Task: estimate the DD-r2SCAN + one-dimensional multiphonon theory with HSE06 coupling result for Zr-site Pd (Pd_Zr) in baddeleyite (zirconia) (net spin 1 μB at charge -1 and 0 μB at charge -2, in a metastable form at charge -2) (remark: a lower electronic state was found; such values missed their lab check badly, and real capture can be far faster).
Answer: direct non-radiative multiphonon capture cross-section for electrons at room temperature, defect initially in charge state -1 6e-22 cm²

Q: What does DD-r2SCAN + one-dimensional multiphonon theory with HSE06 coupling give for a complex of As on a lattice site and Sb on a lattice site (As_Si–Sb_Si) in diamond cubic silicon (Fd3̄m) (net spin 1 μB at charge +1 and 0 μB at charge 0) (remark: it has rearranged away from the named sites; the pair isn't bound at some charges; one vibration describes it poorly; from an extrapolated curve; near or past the s-wave limit, so it only shows fast capture; such values missed their lab check badly, and real capture can be far faster)?
A: The direct non-radiative multiphonon capture cross-section for electrons at room temperature, defect initially in charge state +1 is 3e-12 cm².

Q: What does HISS + one-dimensional multiphonon theory with HSE06 coupling give for a complex of Si-site B and N-site C (B_Si–C_N) in beta-silicon nitride (on the N site with 3 Si neighbours at a mean 1.73 Å, net spin 1 μB at charge +1 and 0 μB at charge 0) (remark: the carrier changes its orbital on the way; from an extrapolated curve; such values missed their lab check badly, and real capture can be far faster)?
A: The hole-capture cross section of the 0 charge state at room temperature, direct multiphonon process is 7.6e-17 cm².

Task: estimate the HSE06 + one-dimensional multiphonon theory result for a missing S atom (V_S) in 2H-tungsten disulfide (net spin 0 μB at charge 0 and 1 μB at charge -1) (remark: from an extrapolated curve; other routes probably dominate; such values missed their lab check badly, and real capture can be far faster).
Answer: direct non-radiative multiphonon capture cross-section for electrons at room temperature, defect initially in charge state 0 1.2e-18 cm², direct non-radiative multiphonon capture cross-section for electrons at 150 K, defect initially in charge state 0 2.1e-20 cm², direct non-radiative multiphonon capture cross-section for electrons at 450 K, defect initially in charge state 0 9.6e-18 cm², direct multiphonon electron capture coefficient at room temperature for the defect in charge state 0 1.9e-11 cm³/s and apparent activation energy for thermally activated electron capture, from σn(T) near 300 K, capture at charge 0 0.15 eV

Q: What does HSE06 + one-dimensional multiphonon theory give for C on Si's site next to Ge on Si's site in α-quartz SiO2 (P3221) (net spin 1 μB at charge +1 and 0 μB at charge 0) (remark: one vibration describes it poorly; from an extrapolated curve; such values missed their lab check badly, and real capture can be far faster)?
A: The hole-capture cross section of the 0 charge state at room temperature, direct multiphonon process is 1.1e-22 cm², the hole-capture cross section of the 0 charge state at 450 K, direct multiphonon process is 2.7e-20 cm², the direct multiphonon rate coefficient for hole capture at room temperature into the defect with initial charge q = 0 is 6.3e-16 cm³/s and the Ea of the hole-capture cross-section σp(T) around 300 K (initial charge state q = 0) is 0.42 eV.

Task: estimate the r2SCAN + one-dimensional multiphonon theory with HSE06 coupling result for interstitial O (Oᵢ) in 4H-silicon carbide (P6₃mc) (net spin 1 μB at charge -1 and 0 μB at charge -2, in a metastable form at charge -1) (remark: one charge is never the lowest (negative U); from an extrapolated curve; near or past the s-wave limit, so it only shows fast capture; such values missed their lab check badly, and real capture can be far faster).
Answer: hole-capture cross section of the -2 charge state at room temperature, direct multiphonon process 5.3e-13 cm²

Q: What does HISS + one-dimensional multiphonon theory with HSE06 coupling give for a complex of O-site C and interstitial H (C_O–Hᵢ) in corundum (alumina) (net spin 1 μB at charge +2 and 0 μB at charge +1, in a metastable form at charge +2) (remark: one charge is never the lowest (negative U); such values missed their lab check badly, and real capture can be far faster)?
A: The hole-capture cross section of the +1 charge state at room temperature, direct multiphonon process is 6.1e-19 cm².

Q: What does HISS + one-dimensional multiphonon theory with HSE06 coupling give for La-site Sb (Sb_La) in hexagonal lanthanum oxide (P3̄m1) (net spin 1 μB at charge -1 and 0 μB at charge -2, in a metastable form at charge -2) (remark: one charge is never the lowest (negative U); such values missed their lab check badly, and real capture can be far faster)?
A: The direct non-radiative multiphonon capture cross-section for electrons at room temperature, defect initially in charge state -1 is 4.4e-17 cm².

Q: What does HISS + one-dimensional multiphonon theory with HSE06 coupling give for P on Si's site in ZrSiO4 (I41/amd) (net spin 1 μB at charge 0 and 0 μB at charge -1, in a metastable form at charge 0) (remark: one charge is never the lowest (negative U); it has rearranged away from the named sites; a lower electronic state was found; one vibration describes it poorly; near or past the s-wave limit, so it only shows fast capture; such values missed their lab check badly, and real capture can be far faster)?
A: The direct non-radiative multiphonon capture cross-section for electrons at room temperature, defect initially in charge state 0 is 2.1e-14 cm².

Q: What does DD-r2SCAN + one-dimensional multiphonon theory with HSE06 coupling give for Ti-site Au (Au_Ti) in tetragonal strontium titanate (net spin 0 μB at charge -1 and 1 μB at charge -2) (remark: one charge is never the lowest (negative U); depends on the cell's size; may include a distortion of the host itself; from an extrapolated curve; other routes probably dominate; such values missed their lab check badly, and real capture can be far faster)?
A: The hole-capture cross section of the -2 charge state at room temperature, direct multiphonon process is 2.9e-19 cm².

Q: What does DD-r2SCAN + one-dimensional multiphonon theory with HSE06 coupling give for Ge-site W (W_Ge) in rutile germanium dioxide (P4₂/mnm) (net spin 0 μB at charge +2 and 1 μB at charge +1) (remark: other routes probably dominate; such values missed their lab check badly, and real capture can be far faster)?
A: The direct non-radiative multiphonon capture cross-section for electrons at room temperature, defect initially in charge state +2 is 5.2e-23 cm².

Q: What does HISS + one-dimensional multiphonon theory with HSE06 coupling give for a complex of Ga-site Mn and interstitial H (Mn_Ga–Hᵢ) in wurtzite gallium nitride (net spin 4 μB at charge +1 and 5 μB at charge 0) (remark: from an extrapolated curve; such values missed their lab check badly, and real capture can be far faster)?
A: The hole-capture cross section of the 0 charge state at room temperature, direct multiphonon process is 6e-15 cm².

Task: estimate the HSE06 + one-dimensional multiphonon theory result for a complex of Al-site Ca and a missing Al atom (Ca_Al–V_Al) in wurtzite aluminum nitride (P6₃mc) (net spin 2 μB at charge -2 and 1 μB at charge -3, in a metastable form at charge -2) (remark: the pair isn't bound at some charges; the carrier changes its orbital on the way; from an extrapolated curve; other routes probably dominate; such values missed their lab check badly, and real capture can be far faster).
Answer: hole-capture cross section of the -3 charge state at room temperature, direct multiphonon process 6e-22 cm², hole-capture cross section of the -3 charge state at 150 K, direct multiphonon process 4.5e-22 cm², hole-capture cross section of the -3 charge state at 450 K, direct multiphonon process 1.9e-21 cm², direct multiphonon rate coefficient for hole capture at room temperature into the defect with initial charge q = -3 5.6e-15 cm³/s and Ea of the hole-capture cross-section σp(T) around 300 K (initial charge state q = -3) 0.05 eV

Q: What does DD-r2SCAN + one-dimensional multiphonon theory with HSE06 coupling give for a missing Ti atom (V_Ti) in anatase (titanium dioxide) (net spin 2 μB at charge 0 and 1 μB at charge -1, in a metastable form at charge -1) (remark: one charge is never the lowest (negative U); from an extrapolated curve; such values missed their lab check badly, and real capture can be far faster)?
A: The direct non-radiative multiphonon capture cross-section for electrons at room temperature, defect initially in charge state 0 is 1e-15 cm².

Task: estimate the HISS + one-dimensional multiphonon theory with HSE06 coupling result for Hf-site Cr (Cr_Hf) in ordered Hf₀.₅Zr₀.₅O₂ (Pc) (net spin 3 μB at charge -1 and 4 μB at charge -2) (remark: from an extrapolated curve; such values missed their lab check badly, and real capture can be far faster).
Answer: direct non-radiative multiphonon capture cross-section for electrons at room temperature, defect initially in charge state -1 4.5e-17 cm²

Task: estimate the DD-r2SCAN + one-dimensional multiphonon theory with HSE06 coupling result for Y-site Ti (Ti_Y) in C-type yttrium oxide (on the Y site with 6 O neighbours at a mean 2.28 Å, net spin 1 μB at charge +2 and 0 μB at charge +1, in a metastable form at charge +1) (remark: the host also self-traps holes; from an extrapolated curve; such values missed their lab check badly, and real capture can be far faster).
Answer: hole-capture cross section of the +1 charge state at room temperature, direct multiphonon process 3.7e-19 cm²

Task: estimate the DD-r2SCAN + one-dimensional multiphonon theory with HSE06 coupling result for a complex of antisite Zn on the Ga sublattice and a missing Ga atom (Zn_Ga–V_Ga) in monoclinic IGZO (InGaZnO₄) (P2/m) (with its cations ordered, net spin 3 μB at charge +1 and 2 μB at charge 0, in a metastable form at charge +1) (remark: the same atoms are lower as another defect; from an extrapolated curve; other routes probably dominate; depends on where the coupling is taken; such values missed their lab check badly, and real capture can be far faster).
Answer: direct non-radiative multiphonon capture cross-section for electrons at room temperature, defect initially in charge state +1 2.8e-22 cm²

Task: estimate the DD-r2SCAN + one-dimensional multiphonon theory with HSE06 coupling result for Fe on Ga's site in zinc-blende GaAs (F-43m) (net spin 5 μB at charge 0 and 4 μB at charge -1) (remark: other routes probably dominate; such values missed their lab check badly, and real capture can be far faster).
Answer: hole-capture cross section of the -1 charge state at room temperature, direct multiphonon process 6.8e-23 cm²

Q: What does DD-r2SCAN + one-dimensional multiphonon theory with HSE06 coupling give for antisite B on the N sublattice (B_N) in h-boron nitride (P6₃/mmc) (net spin 1 μB at charge +1 and 0 μB at charge 0) (remark: one vibration describes it poorly; from an extrapolated curve; depends on where the coupling is taken; such values missed their lab check badly, and real capture can be far faster)?
A: The hole-capture cross section of the 0 charge state at room temperature, direct multiphonon process is 1.3e-15 cm².

Task: estimate the r2SCAN + one-dimensional multiphonon theory with HSE06 coupling result for a complex of Ga-site Fe and interstitial H (Fe_Ga–Hᵢ) in beta-gallium oxide (on the Ga site with 6 O neighbours at a mean 2.00 Å, net spin 5 μB at charge +1 and 4 μB at charge 0, in a metastable form at charge +1) (remark: from an extrapolated curve; other routes probably dominate; such values missed their lab check badly, and real capture can be far faster).
Answer: direct non-radiative multiphonon capture cross-section for electrons at room temperature, defect initially in charge state +1 7.1e-17 cm²

Q: What does r2SCAN + one-dimensional multiphonon theory with HSE06 coupling give for Zn-site Bi (Bi_Zn) in zincite (zinc oxide) (net spin 1 μB at charge +2 and 0 μB at charge +1) (remark: one charge would lose its carrier to a band; from an extrapolated curve; other routes probably dominate; such values missed their lab check badly, and real capture can be far faster)?
A: The direct non-radiative multiphonon capture cross-section for electrons at room temperature, defect initially in charge state +2 is 2.8e-17 cm².

Task: estimate the HSE06 + one-dimensional multiphonon theory result for Mg-site Pd (Pd_Mg) in rock-salt magnesium oxide (net spin 1 μB at charge -1 and 0 μB at charge -2) (remark: depends on where the coupling is taken; such values missed their lab check badly, and real capture can be far faster).
Answer: direct non-radiative multiphonon capture cross-section for electrons at room temperature, defect initially in charge state -1 8.5e-19 cm², direct non-radiative multiphonon capture cross-section for electrons at 150 K, defect initially in charge state -1 1e-19 cm², direct non-radiative multiphonon capture cross-section for electrons at 450 K, defect initially in charge state -1 2.5e-18 cm², direct multiphonon electron capture coefficient at room temperature for the defect in charge state -1 1.7e-11 cm³/s and apparent activation energy for thermally activated electron capture, from σn(T) near 300 K, capture at charge -1 0.07 eV

Task: estimate the r2SCAN + one-dimensional multiphonon theory with HSE06 coupling result for Ni on B's site in cubic BAs (F-43m) (net spin 3 μB at charge 0 and 2 μB at charge -1) (remark: the carrier changes its orbital on the way; from an extrapolated curve; other routes probably dominate; such values missed their lab check badly, and real capture can be far faster).
Answer: hole-capture cross section of the -1 charge state at room temperature, direct multiphonon process 6.9e-17 cm²

Task: estimate the DD-r2SCAN + one-dimensional multiphonon theory with HSE06 coupling result for Au on a lattice site (Au_C) in cubic carbon (C) (Fd3̄m) (net spin 1 μB at charge +2 and 2 μB at charge +1) (remark: the spin is unsure; from an extrapolated curve; other routes probably dominate; such values missed their lab check badly, and real capture can be far faster).
Answer: hole-capture cross section of the +1 charge state at room temperature, direct multiphonon process 1.5e-21 cm²

Q: What does r2SCAN + one-dimensional multiphonon theory with HSE06 coupling give for a complex of interstitial H and interstitial O (Hᵢ–Oᵢ) in cubic indium oxide (net spin 1 μB at charge +2 and 0 μB at charge +1, in a metastable form at charge +2) (remark: the pair isn't bound at some charges; one charge would lose its carrier to a band; other routes probably dominate; such values missed their lab check badly, and real capture can be far faster)?
A: The direct non-radiative multiphonon capture cross-section for electrons at room temperature, defect initially in charge state +2 is 3.1e-18 cm².

Task: estimate the HSE06 + one-dimensional multiphonon theory result for a missing O atom (V_O) in α-beryllium oxide (net spin 1 μB at charge +1 and 0 μB at charge 0) (remark: such values missed their lab check badly, and real capture can be far faster).
Answer: hole-capture cross section of the 0 charge state at room temperature, direct multiphonon process 4e-21 cm², hole-capture cross section of the 0 charge state at 150 K, direct multiphonon process 3.9e-21 cm², hole-capture cross section of the 0 charge state at 450 K, direct multiphonon process 7.1e-21 cm², direct multiphonon rate coefficient for hole capture at room temperature into the defect with initial charge q = 0 3.8e-14 cm³/s and Ea of the hole-capture cross-section σp(T) around 300 K (initial charge state q = 0) 0.02 eV

Q: What does HSE06 + one-dimensional multiphonon theory give for Sn-site Ru (Ru_Sn) in tetragonal rutile tin dioxide (net spin 3 μB at charge +1 and 2 μB at charge 0) (remark: other routes probably dominate; depends on where the coupling is taken; such values missed their lab check badly, and real capture can be far faster)?
A: The hole-capture cross section of the 0 charge state at room temperature, direct multiphonon process is 3.8e-19 cm², the hole-capture cross section of the 0 charge state at 150 K, direct multiphonon process is 2.9e-19 cm², the hole-capture cross section of the 0 charge state at 450 K, direct multiphonon process is 6e-19 cm², the direct multiphonon rate coefficient for hole capture at room temperature into the defect with initial charge q = 0 is 3.8e-12 cm³/s and the Ea of the hole-capture cross-section σp(T) around 300 K (initial charge state q = 0) is 0.02 eV.